Calculated properties

amorphous InGaZnO4 (cooled at 270 K/ps), Ga atom (bonded to 4 O at 1.83 to 1.89 Å) (the lower in coupling of 2 such), defect-free, quenched sample 4
functional: r2SCAN
remark: such values missed their lab check; a learned potential made the glass
quadrupole coupling C_Q of ⁷¹Ga: 11.1 MHz
field-gradient asymmetry η: 0.23

Ga₂O₃ in the amorphous phase, Ga atom (bonded to 4 O; 2.79 Å from the defect) at an O vacancy holding two H (charge 0; as two H on metals; the missing O was bonded to 3 Ga; nearest metals Ga at 1.8 Å, Ga at 1.8 Å, Ga at 2.5 Å, Ga at 3.1 Å and Ga at 3.5 Å)
functional: HSE06 on r²SCAN geometries
remark: such values missed their lab check; a learned potential made the glass
quadrupole coupling C_Q of ⁷¹Ga: -20.5 MHz

amorphous oxide of In and Ga in the atomic ratio 1:5, Ga atom (bonded to 5 O at 1.90 to 1.98 Å), quenched, defect-free, sample ID 2
functional: HSE06 on r²SCAN geometries
remark: such values missed their lab check; a learned potential made the glass
quadrupole coupling C_Q of ⁷¹Ga: 23.5 MHz